Calculated properties

r²SCAN gives Ni3Pd2Cu (C2/m) a mean atomic volume of 12.3 Å³ per atom.
r²SCAN predicts that CuScSn2S5 (Cmc21) has an average Bader charge of Cu of 0.57 e, an average Bader charge of Sc of 1.85 e, an average Bader charge of Sn of 1.35 e and an average Bader charge of S of -1.02 e.
r²SCAN gives NbRu3Ga2 (P4/mmm) a resistivity × MFP, worst axis of 16.8 ×10⁻¹⁶ Ω m².
r²SCAN gives Ca2YHfP4 (P2/m) an imaginary part of the interband dielectric function at 0.5 eV of 18, an imaginary part of the interband dielectric function at 0.75 eV of 16, an imaginary part of the interband dielectric function at 1 eV of 7.0, an imaginary part of the interband dielectric function at 1.25 eV of 9.9, an imaginary part of the interband dielectric function at 1.5 eV of 11 and an imaginary part of the interband dielectric function at 2 eV of 9.2.